Crystal & Case & Method & Remark & C_Q(¹⁷O) [MHz] & Quadrupolar asymmetry \\
\hline
a-InGaZnO$_{4}$ obtained at a quenching rate of 3 K ps⁻¹ & O atom (bonded to 1 In, 1 Ga and 2 Zn; 3.89 Å from the defect) at interstitial H (charge +1; as a hydroxyl; nearest metals In at 2.5 Å, In at 2.7 Å, In at 2.7 Å, Zn at 2.7 Å and Ga at 2.7 Å) & r²SCAN & such values missed their lab check; a learned potential made the glass & 3.16 & 0.74 \\